ScSbS₃ (R3c) was studied in PBEsol, where its formation energy equals -1.1 eV/atom.
Within r2SCAN+SOC, Ag₂HgSnS₄ (I4̄2m) is found to have a formation energy of -0.3 eV/atom.
K2LiGaF6 (Fm-3m) (on the lattice of K2LiAlF6) was studied in PBEsol (remark: without LO-TO splitting), where its highest phonon wavenumber at q = 0 (without LO–TO splitting) equals 546 cm-1.
Within SOGGA, Na₂CdSTe (P3m1) (+1.12% shear deformation between [11̄00] and [0001]) is found to have a ΔE vs. the undeformed cell of 0.153 meV/atom and a shear stress of 0.181 GPa.
Within TASK, Cr₂O₃ (chromia) (R3̄c) (remark: not the ground state) is found to have a magnetic moment of 1.2 μB/atom.
Within PET-OMAD-S+D3(BJ) (machine-learned potential), CdZn₃S₂Te₂ (R3m) (remark: without LO-TO splitting) is found to have a highest phonon wavenumber at q = 0 (without LO–TO splitting) of 336 cm-1.
rhombohedral bismuth (R3̄m) (biaxially strained by +1.6% in the (112̄0) plane, cell otherwise fixed) was studied in HSE06 (remark: without LO-TO splitting), where its highest phonon wavenumber at q = 0 (without LO–TO splitting) equals 116 cm-1. As measured, unstrained Bi (A7, R-3m) has a highest zone-centre phonon of 2.9 THz (A1g mode, pump-probe coherent phonon).
Within r2SCAN, AgAlSiS₄ (I4̄) is found to have a lattice constant a of 5.732 Å, a cell parameter along the c axis of 9.427 Å, a calculated density of 3.123 g/cm³, a mean NN distance of 2.212 Å, a shortest Si–X distance (X in the first shell) of 2.134 Å and a longest Si–neighbour distance in the first coordination sphere of 2.134 Å.
Within PBEsol, CsLiPtF₆ (P312) (in the RbLiPtF₆ lattice) is found to have a static dielectric constant of 5.
Within r2SCAN, Ga₄NP₂As (R3m) is found to have a formation energy of -0.3 eV/atom.
Within r2SCAN, La₂O₂Te (lanthanum oxytelluride) (I4/mmm) is found to have a compression modulus of 73 GPa.
Within LDA, LiAgAl₂Se₄ (I4̄) is found to have a lowest zone-center optical phonon frequency (negative if imaginary) of 43.32 cm-1.
Within PET-OMat-S (machine-learned potential), ordered In₀.₂Ga₀.₈As (I4̄m2) is found to have an elastic tensor component C44 of 42.47 GPa, a Voigt-Reuss-Hill Poisson ratio ν_VRH of 0.253, a Vickers hardness (empirical model) of 4.989 GPa, a longitudinal sound speed in the polycrystalline material of 4.419 km s⁻¹, a polycrystalline transverse sound velocity of 2.542 km s⁻¹ and an elastic-constant Debye temperature T_D of 287.6 K.
Within mTASK, Al2S2Se (Immm) is found to have an electron effective mass of 0.48 m₀.
Within r2SCAN+D3(BJ)-ATM, Na₃TaSe₂S₂ (Fmm2) is found to have an atomic volume of 29 Å³/atom.
Within r2SCAN+D3(BJ), SnPt2S4Se2 (P3m1) is found to have an electron effective mass of 0.53 m₀.